First-principles data

r2SCANh predicts that In₂ZnGeN₄ (I4̄2m) has a theoretical minimum vertical gap between the valence and conduction bands of 1.45 eV, a theoretical density of 6.63 g/cm3 and an E_hull (compound itself excluded from the hull) of 48 meV/atom.

r²SCAN gives In₄AsTe₃ (I4/mmm) a mean atomic volume of 28.3 Å³/atom.

G0W0 from r2SCAN predicts that cubic double perovskite UZnBa₂O₆ has a theoretical E_g^G₀W₀ of 4.33 eV.

r2SCAN+rVV10 gives inverse perovskite Ba₃SiO a magnetization M of 0.00 μB/atom.

r²SCAN predicts that the (213) face of SnBeAg₂S₄ (I4̄) (remark: may be polar) has a surface energy per unit area of 0.56 J/m².

HSE06+D3 predicts that HgAu2GeSe3S (Cm) has a mean atomic volume of 23.7 Å³/atom.

r²SCAN gives the (101) surface of Ni2CrSe4 (Cm) a surface energy per unit area of 0.37 J/m².

r²SCAN predicts that Cr₂W (I4/mmm) has a mean atomic volume of 13.4 Å³/atom.

band alignment in G0W0 (on r2SCAN's bands) predicts that the (0001) face of InSiS₃ (P3̄1m) has a G₀W₀ ionization energy (IE) of the lowest-energy facet of 7.21 eV and an EA (G0W0) of 4.94 eV.

r²SCAN predicts that Tb5Ag2Bi (I4/mcm) (remark: 4f moments left out) has a magnetization M of 0.00 μB/atom.

GGA-PBEsol gives the (110) face of FeSi-type CrGe a surface energy per unit area of 1.95 J/m².

r²SCAN predicts that CuNa₄TeO₆ (P2/c) (remark: the magnetic order is undecided) has a magnetization M of 0.08 μB/atom.

r2SCAN, against HSE06's band edges predicts that In_Mg in Zn₃MgS₄ (P4̄3m) has a position of the defect's donor level below E_CBM of 0.59 eV and a deepest defect level measured from the nearest band edge of 0.59 eV.

r2SCAN+rVV10 gives BaPd2Cd3 (P6/mmm) a bulk modulus B of 72 GPa.

r2SCAN+rVV10 gives NaBiS2 (R-3m) an ionisation energy of a hydrogen-like donor of 6.0 meV, an effective donor Bohr radius a_D of 34.6 angstrom and a static permittivity ε_s in the screened Coulomb potential of a point charge of 36.7.

r2SCAN+rVV10 gives BaAg6Sn2 (P4/mmm) a magnetization M of 0.00 μB/atom.

r2SCAN+rVV10 predicts that Y₆GeS₄ (Cmcm) has a shear modulus of 40 GPa and a Young's modulus of 104 GPa.

HSE gives WIn₁₂Zn₁₁Ag₁₂Se₃₆ (Cm) a theoretical band gap E_g of 0.00 eV.

r²SCAN gives Sn₂Ti₃O₁₀ (Cmm2) a mean atomic volume of 11.1 Å³/atom.

r²SCAN gives L12 Cu₃Pt a shear modulus of 62 GPa and a Young's modulus of 167 GPa.

r²SCAN gives GaMg₂ (P6̄2c) a magnetization M of 0.00 μB/atom.

GW (G0W0 from r2SCAN) gives Be₃ZnSe₄ (P4̄3m) (start: r²SCAN) a theoretical band gap E_g of 4.22 eV.

GW (G0W0 from r2SCAN) predicts that MgB₄ (Pnma) (start: r²SCAN) has a theoretical band gap E_g of 0.79 eV.

r2SCAN+rVV10 gives the (20-1) surface of La3Pt4In7 (C2/m) a surface energy per unit area of 1.21 J/m².

Measurements on ZnSnAs2 (I-42d) find a Young's modulus of 98 GPa. r2SCAN+rVV10 gives chalcopyrite ZnSnAs2 (I-42d) a shear modulus of 36 GPa and a Young's modulus of 90 GPa.

r²SCAN predicts that InPd₂Ca₂ (C2/c) has a mean atomic volume of 22.9 Å³/atom.

r²SCAN predicts that Zr₃Hf₄N₈ (C2/m) has a heat of formation of -1.91 eV atom⁻¹.

r²SCAN gives Ti₈Al₇SbN₁₆ (P1̄) a theoretical density of 5.17 g/cm3, an E_hull (compound itself excluded from the hull) of 369 meV/atom, a cohesive energy of 5.77 eV atom⁻¹ and a density of states at the Fermi energy of 0.38 per eV per atom.

r²SCAN gives Ni₂LaB₂ (I4/mmm) a magnetization M of 0.00 μB/atom.

r²SCAN gives Cd₃Rh₂Mg₃ (P6̄2m) a magnetization M of 0.00 μB/atom.

r²SCAN predicts that Al₃PdGd₂ (P6₃/mmc) has a heat of formation of -0.71 eV atom⁻¹.

r2SCAN+rVV10 gives GaSc₄Te₃ (P2/c) a magnetization M of 0.00 μB/atom.